Computed values

We ran PBEsol on the [1-10]-oriented step edge on the (110) face of W [Im-3m] (unreconstructed, monatomic step, from vicinal (5 5 -2), terrace width 7.9 Å) (remark: the same calculation in r2SCAN+rVV10 missed its lab check) and found that its step formation energy E_step per unit cell along the step is 1044 meV and its E_step per unit length is 233.9 meV/Å.

When a step running parallel to [011] on Al-terminated (100) terraces of NiAl [Pm-3m] (unreconstructed, one layer high, from the vicinal (3 -1 1) surface with terraces 6.1 Å wide, third lowest-energy edge termination in PBEsol at midway chemical potentials, whose least coordinated atom is Al with 4 neighbours, with 1 more Al atom per period than the crystal and its terraces would have) is calculated with r2SCAN+rVV10 on rescaled PBEsol geometries (remark: this method missed its lab check; run without spin, though a magnetic state lies lower), the step formation energy per period at chemical potentials midway between the elemental limits is 1374 meV, the formation energy per unit length of step edge (chemical potentials centered between the pure-element bounds) is 340.1 meV/Å, the formation energy per step period at the chemical potential of elemental nickel is 2063 meV and the formation energy per step period at the chemical potential of elemental aluminum is 685 meV.

When the open step along [1-100] on the (0001) surface of Ti [P63/mmc] (unreconstructed, one layer high, from the vicinal (11-24) surface with terraces 2.9 Å wide, mean of two alternating steps) is calculated with PBEsol (remark: the same calculation in r2SCAN+rVV10 missed its lab check), the step formation energy E_step per unit cell along the step is 672 meV and the E_step per unit length is 133.9 meV/Å.

When the [010]-oriented step edge on the (100) face of Al [Fm-3m] (unreconstructed, monatomic step, from vicinal (701), terrace width 14.1 Å) is calculated with r2SCAN+rVV10 on rescaled PBEsol geometries (remark: this method missed its lab check; not converged with the slab's thickness or the k-mesh), the step formation energy E_step per unit cell along the step is 283 meV and the E_step per unit length is 71.1 meV/Å.